First-principles data

Task: estimate the r2SCAN on HSE06 geometries result for Nb on Zr's site next to Sc on Zr's site in monoclinic ZrO2 [P21/c] (charge -1, spin 1/2, about C1 symmetry, nucleus: Zr with 7 O at 2.06 to 2.27 Å, 3.32 Å from the atom with the most spin) (remark: hardly checked against measurements for such a metal; the isotropic part lacks core polarization; in a test radical the isotropic part was over 25% off the all-electron value).
Answer: Zr-91 spin-dipolar hyperfine constant A_dip (A∥ = A_iso + 2A_dip) -0.34 MHz

Task: estimate the r2SCAN on HSE06 geometries result for the Si–vacancy complex (SiHf–VO) in ordered Hf0.5Zr0.5O2 [Pc] (polar orthorhombic phase, Hf and Zr in alternate (001) planes, charge +1, spin 1/2, on the O site with 2 Hf and 2 Zr at a mean 2.19 Å, about C1 symmetry, nucleus: Zr with 6 O at 2.06 to 2.27 Å, 3.4 Å from the atom with the most spin) (remark: hardly checked against measurements for such a metal; this charge is never the stable one; the orbital term is left out, and may be large; the isotropic part lacks core polarization; in a test radical the isotropic part was over 25% off the all-electron value).
Answer: Zr-91 spin-dipolar hyperfine constant A_dip (A∥ = A_iso + 2A_dip) -8.44 MHz

Task: estimate the HSE06 result for the La–H complex (La_{Zr}–H_{i}) in ZrSiO4 [I41/amd] (charge +1, spin 1/2, about C1 symmetry, nucleus: Zr with 8 O at 2.06 to 2.30 Å, 2.22 Å from the atom with the most spin) (remark: this charge is never the stable one; the isotropic part lacks core polarization).
Answer: Zr-91 spin-dipolar hyperfine constant A_dip (A∥ = A_iso + 2A_dip) 0.55 MHz

Task: estimate the DD-PBE0 on HSE06 geometries result for Ca on Y's site next to Zr on Y's site in cubic Y2O3 [Ia-3] (charge +1, spin 1/2, on the Y site with 6 O at a mean 2.28 Å and the Y site with 6 O at a mean 2.28 Å, about C1 symmetry, nucleus: Zr with 6 O at 2.07 to 2.22 Å, part of the defect, 5.59 Å from the atom with the most spin) (remark: the isotropic part lacks core polarization).
Answer: Zr-91 spin-dipolar hyperfine constant A_dip (A∥ = A_iso + 2A_dip) -0.04 MHz

Q: What does r2SCAN on HSE06 geometries give for the Hf–Zr complex (HfSi–ZrSi) in low quartz (SiO2) (charge -1, spin 1/2, about C1 symmetry, nucleus: Zr with 4 O at 1.97 to 2.00 Å, part of the defect and with the most spin) (remark: hardly checked against measurements for such a metal; a lower, rearranged state exists; the orbital term is left out, and may be large; the isotropic part lacks core polarization; in a test radical the isotropic part was over 25% off the all-electron value)?
A: The Zr-91 spin-dipolar hyperfine constant A_dip (A∥ = A_iso + 2A_dip) is -10.6 MHz.